Simulation summary

Q: What does PBEsol on r²SCAN geometries give for Ni on Al's site in Mo3Al [Pm-3n] (remark: not checked against measurements)?
A: The solution energy of Ni relative to bulk Ni and bulk Al is 1.09 eV.

Task: estimate the r²SCAN+rVV10 on r²SCAN geometries result for an extra Ir atom in amorphous SiO2 with one OH group to six Si (charge 0, mean over cells' lowest sites) (remark: not checked against measurements; the glass is a bond-switching model).
Answer: incorporation energy with respect to bulk Ir 4.08 eV and insertion energy relative to an isolated Ir atom -3.50 eV

Q: What does optB86b-vdW on r²SCAN geometries give for the In$_{N}$ defect in dititanium nitride [P4$_2$/mnm, no. 136] (remark: not checked against measurements)?
A: The dissolution energy of In with bulk In and N$_2$ as reference states is 10.24 eV.

Task: estimate the optB86b-vdW on r²SCAN geometries result for Fe on Pd's site in Pd2Si [P-62m] (the lowest of the inequivalent sites) (remark: not checked against measurements).
Answer: solution energy of Fe relative to bulk Fe and bulk Pd 1.39 eV

Task: estimate the optB86b-vdW on r²SCAN geometries result for the Cr$_{i}$ defect in ditantalum nitride [P$\bar{3}$1m, no. 162] (remark: not checked against measurements; it pushes an atom of N off its site).
Answer: heat of solution of Cr from bulk chromium 6.06 eV

Q: What does r2SCAN give for interstitial N in Mo3Si [Pm-3n] (most stable site, N next to 1 Si and 2 Mo, N taken from NH3 with release of H2) (remark: not checked against measurements)?
A: The solution energy without ZPE correction is 3.35 eV and the solution energy E$_{sol}$ including zero-point energy is 2.94 eV.

Task: estimate the r2SCAN result for the N$_{i}$ defect in platinum dialuminide [Fm$\bar{3}$m, no. 225] (lowest-energy site, N coordinated by 4 Al, host Pt atoms relaxed off their lattice sites, N supplied by NH$_3$ releasing H$_2$) (remark: not checked against measurements; the lowest interstitial has a host atom off its site, which may take a high barrier to reach; in the undisturbed crystal it would dissolve less, bind to vacancies much more strongly and perhaps move faster).
Answer: solution energy without ZPE correction 1.30 eV and solution energy E$_{sol}$ including zero-point energy 0.87 eV

Task: estimate the r2SCAN result for Ca on Si's site in Ti5Si3 [P63/mcm] (rich limits set by the pure elements or spontaneous vacancies, ignoring other compounds) (remark: not checked against measurements).
Answer: defect formation energy of dissolved Ca, Ti-rich chemical potentials, bulk Ca reference 4.09 eV and defect formation energy of dissolved Ca, Si-rich chemical potentials, bulk Ca reference 6.26 eV

Q: What does RPBE on r²SCAN geometries give for Li on Ni's site in NiSi2 [Fm-3m] (remark: not checked against measurements)?
A: The solution energy of Li relative to bulk Li and bulk Ni is 2.42 eV.

Q: What does RPBE on r²SCAN geometries give for Rh on V's site in V2N [P-31m] (remark: not checked against measurements)?
A: The solution energy of Rh relative to bulk Rh and bulk V is 2.16 eV.

Q: What does r2SCAN give for interstitial Re in RhSi [Pnma] (remark: not checked against measurements; it pushes an atom of Rh off its site)?
A: The heat of solution of Re from bulk rhenium is 4.05 eV.

Task: estimate the optB86b-vdW on r²SCAN geometries result for the Cr$_{Al}$ defect in Al$_3$Ru$_2$ [I4/mmm, no. 139] (most favorable crystallographically distinct site, rich conditions limited only by the pure elements or spontaneous vacancies, no other intermetallics or compounds included) (remark: not checked against measurements).
Answer: defect formation energy of dissolved Cr, Ru-rich chemical potentials, bulk Cr reference 0.52 eV and defect formation energy of dissolved Cr, Al-rich chemical potentials, bulk Cr reference 1.64 eV

Q: What does optB86b-vdW on r²SCAN geometries give for the Mn$_{i}$ defect in tungsten [Pm$\bar{3}$n, no. 223] (remark: not checked against measurements)?
A: The heat of solution of Mn from bulk manganese is 4.65 eV.

Q: What does DD-PBE0 on r²SCAN geometries give for an extra Rh atom in hydrogenated amorphous carbon (a-C:H) with 36% H (charge -1, Fermi level at mid-gap, mean over cells' lowest sites) (remark: not checked against measurements; the glass is a bond-switching model; the glass settled further in some cells)?
A: The insertion energy relative to an isolated Rh atom is -2.30 eV.

Q: What does PBEsol on r²SCAN geometries give for the Fe$_{W}$ defect in ditungsten carbide [P$\bar{3}$1m, no. 162] (remark: not checked against measurements)?
A: The solution energy of Fe relative to bulk Fe and bulk W is 0.59 eV.

Q: What does HSE06 on r²SCAN geometries give for an extra Ni atom in porous OSG (SiCOH) with CH3:Si = 2:3 (charge state +2, E$_F$ at midgap, averaged over the lowest-energy site of each cell) (remark: not checked against measurements; the glass is a bond-switching model)?
A: The insertion energy relative to an isolated Ni atom is -0.02 eV.

Q: What does r2SCAN give for interstitial Pt in TiB2 [P6/mmm] (remark: not checked against measurements; may not be converged with the cell's size; it pushes an atom of B off its site)?
A: The heat of solution of Pt from bulk platinum is 9.70 eV.

Q: What does r²SCAN+rVV10 on r²SCAN geometries give for interstitially incorporated Ir in amorphous GeSe (charge state +2, E$_F$ at midgap, averaged over the lowest-energy site of each cell) (remark: not checked against measurements; a learned potential made the glass; charge or spin leaves the guest in some cells)?
A: The incorporation energy with respect to bulk Ir is -0.19 eV and the insertion energy relative to an isolated Ir atom is -7.77 eV.

Task: estimate the PBEsol on r²SCAN geometries result for interstitial Be in Ni2Si [Pnma] (remark: not checked against measurements).
Answer: heat of solution of Be from bulk beryllium 2.16 eV

Task: estimate the PBEsol on r²SCAN geometries result for the Ni$_{i}$ defect in molybdenum monocarbide [P$\bar{6}$m2, no. 187] (remark: not checked against measurements).
Answer: heat of solution of Ni from bulk nickel 4.95 eV

Task: estimate the PBEsol on r²SCAN geometries result for Be on Ru's site in RuSi [Pm-3m] (rich limits set by the pure elements or spontaneous vacancies, ignoring other compounds) (remark: not checked against measurements).
Answer: defect formation energy of dissolved Be, Ru-rich chemical potentials, bulk Be reference 2.25 eV and defect formation energy of dissolved Be, Si-rich chemical potentials, bulk Be reference 1.33 eV

Q: What does optB86b-vdW on r²SCAN geometries give for the Na$_{Mo}$ defect in molybdenum mononitride [Pnma, no. 62] (remark: not checked against measurements; the perfect host can distort, which makes this less sure)?
A: The solution energy of Na relative to bulk Na and bulk Mo is 0.86 eV.

Q: What does r²SCAN on r²SCAN+rVV10 geometries give for one He atom in GeSe glass (most stable site in a single supercell, center 2.96 Å from the nearest unperturbed host atom, shortest guest–host distance d(He–Se) = 3.08 Å) (remark: not checked against measurements; a learned potential made the glass)?
A: The solution energy E$_{sol}$ (gas-phase reference, negative = bound) is 0.11 eV.

Task: estimate the rev-vdW-DF2 on r²SCAN+rVV10 geometries result for one triplet O2 molecule in amorphous Al3O3N (at one cell's lowest site, centred 2.43 Å from the nearest atom of the undisturbed glass, closest contact O to O 2.54 Å) (remark: not checked against measurements; a learned potential made the glass; bonds of the glass change; the search can miss sites where the gas takes an electron or reacts).
Answer: solution energy E$_{sol}$ (gas-phase reference, negative = bound) 0.85 eV